* R-3m Tl2O(0001) on R-3 MgPdF6(0001): r²SCAN+rVV10 with HSE06 band edges valence band offset Ev(Tl2O) − Ev(MgPdF6) 2.79 eV, conduction band offset Ec(Tl2O) − Ec(MgPdF6) -0.48 eV
* Ge(110)/La2TiO5(001) junction: r²SCAN+rVV10 work of separation 1.39 J m-2, minimum interfacial distance 1.91 Å, interfacial dipole 1.97 eV
* I4/mmm WSi2(110) on P21/m PbTi3O7(001): r²SCAN+rVV10 with HSE06 band edges (remark: this method failed a lab check: a barrier's change between two metals on one substrate) barrier height ΦBn 0.97 eV, barrier height ΦBp 2.31 eV
* bilayer NiCl2: r²SCAN+rVV10 work of separation 0.217 J m-2, interlayer shear force constant per unit area 11.5 GPa/nm, interlayer gap d_gap (nucleus to nucleus) 3.112 Å